Computed values

r²SCAN+D3(BJ) run on tetragonal BeAg2SnS4(100) slab [I-4], 8.4 Å thick layer (remark: doubtful: it includes the strain energy of another functional's geometry) finished: surface energy γ = 0.98 J/m2
SevenNet-0 (machine-learned potential) run on monoclinic RbKBi2O4(100) slab [C2], 9.8 Å thick layer finished: surface energy γ = 0.38 J/m2
EAM (force field) run on tetragonal CoCu3Al5(100) slab [I-4m2], 6.0 Å thick layer finished: surface energy γ = 0.74 J/m2
r²SCAN+D3(BJ)-ATM run on monoclinic Zr2Ti3Ge4(010) slab [P2_1/c], 6.9 Å thick layer (remark: doubtful: it includes the strain energy of another functional's geometry) finished: surface energy γ = 2.40 J/m2
MACE-MPA-0 (machine-learned potential) run on tetragonal LaRuNiGa2(100) slab [P4/nmm], 6.5 Å thick layer finished: surface energy γ = 1.25 J/m2
HSE run on orthorhombic Ba2SeTe(010) slab [Pmmn], 6.8 Å thick layer finished: surface energy γ = 0.26 J/m2
GGA-PBEsol run on Fe3CoNi [R3m], (11-20) surface, 4.9 Å film (remark: not the ground state) finished: surface energy γ = 2.69 J/m2
LDA run on MgHg2Se3 [Imm2], (010) surface, 12.9 Å film (remark: doubtful: it includes the strain energy of another functional's geometry) finished: surface energy γ = 0.29 J/m2
MACE-MPA-0 (machine-learned potential) run on tetragonal SmScSi(001) slab [I4/mmm], 7.8 Å thick layer finished: surface energy γ = 0.69 J/m2
LDA run on SrSiO3 [Pna21], (010) surface, 11.3 Å film (remark: doubtful: it includes the strain energy of another functional's geometry) finished: surface energy γ = 0.75 J/m2
MACE-MPA-0 (machine-learned potential) run on tetragonal Ti3CoPd2(101) slab [P4/mmm], 10.8 Å thick layer finished: surface energy γ = 1.93 J/m2
r²SCAN run on orthorhombic InGa2N2As(010) slab [Imm2], 3.6 Å thick layer finished: surface energy γ = 0.57 J/m2
r²SCAN run on Mg5Pt2 [C2/c], (001) surface, 11.2 Å film finished: surface energy γ = 1.32 J/m2
HSE run on orthorhombic Ti3Rh(001) slab [Cmcm], 4.4 Å thick layer (remark: doubtful: it includes the strain energy of another functional's geometry) finished: surface energy γ = 2.19 J/m2
LDA run on tetragonal CdSnZn2Te4(100) slab [I-4], 16.3 Å thick layer (remark: doubtful: it includes the strain energy of another functional's geometry) finished: surface energy γ = 0.34 J/m2
HSE12s run on monoclinic ScHf5C6(010) slab [C2/m], 14.7 Å thick layer (remark: doubtful: it includes the strain energy of another functional's geometry) finished: surface energy γ = 3.75 J/m2